Simulation summary

With HSE06 on r2SCAN geometries, we obtain for an O atom (bonded to 2 In and 1 Zn; 3.27 Å from the defect) at an O vacancy holding one H (charge -1; as H on metal; the missing O was bonded to 2 Ga and 1 Zn; nearest metals Ga at 1.8 Å, Ga at 1.9 Å, Zn at 2.4 Å, Zn at 3.1 Å and Zn at 3.3 Å) in amorphous InGaZnO$_4$ with a low mass density of 5.24 g cm⁻³ (remark: such values missed their lab check; a learned potential made the glass; metals trap two of the electrons, and in HSE06 such forms are almost never as stable as charge +1) a NQCC C_Q for ¹⁷O of 4.26 MHz.